Calculated properties

With PBEsol on r2SCAN+rVV10 geometries, we obtain for a free-standing (011) slab of polar orthorhombic (Pca21) ZrO2 with 8 cation layers (top and bottom surfaces each with 3 adsorbed HCl per 38 Å² cell, polar direction c) (remark: not checked against measurements; includes the effect of the field from its faces' net charge; it may have no barrier to the lower form; only metastable) a slab energy in excess of the bulk crystal and free HCl at 0 K, divided by the total area of both surfaces of -0.151 J/m2 and an E_rel w.r.t. monoclinic P21/c bulk and HCl(g) at 0 K of 7.8 meV per cation.
Calculations on an unsupported w-ZnO(0001) film (P6_3mc, 6 cation layers) (4 each of Cl⁻ and H⁺ adsorbed on the positive and negative surfaces, respectively, per 2×2 cell of 36 Å²) with r2SCAN on r2SCAN+rVV10 geometries (remark: not checked against measurements; includes the effect of the field from its faces' net charge) yield a slab energy in excess of the bulk crystal and free HCl at 0 K, divided by the total area of both surfaces of 0.519 J/m2 and an E_rel (refs. bulk P63mc WZ and free HCl, 0 K) of 97.6 meV per cation.